Simulation summary

formula, space group, system, theory, remark, result
CdZn2STe2, I-4m2, -, Stillinger-Weber (force field), -, arithmetic mean of the Voigt and Reuss shear moduli 24.57 GPa; E_Hill 65.22 GPa; C11 94.12 GPa; C12 42.90 GPa; C13 51.50 GPa; C33 86.33 GPa
LaInAl, "P-6m2, hexagonal", "(11-20) facet, 9.5 Å film", AM05, doubtful: it includes the strain energy of another functional's geometry, surface energy γ 1.1 J/m2
ThNI, -, "Br replacing I (Br_I) in a sheet, 25% Br", HISS+SOC, -, electron affinity (EA) 2.5 eV
Pt2Ni3CuAl6, "Cm, monoclinic", "Ga replacing Pt (Ga_Pt) (next to 8 Al, 1 Cu, 4 Ni and 1 Pt), 1 in 6", DFT (PBEsol), -, substitution energy E_sub 2.5 eV